HISS gives C on O's site near the interface of amorphous SiO2 on amorphous InGaZnO4 (1.7 Å into the amorphous InGaZnO4 from interface 1) (remark: one site in one model; one charge is only metastable; the glass itself may hold the carrier; includes a wider rearrangement of the stack; the same calculation in HSE06 missed its lab check) a trap energy ET − EV for the +1/0 transition, with respect to the a-InGaZnO4 valence band of 3.71 eV.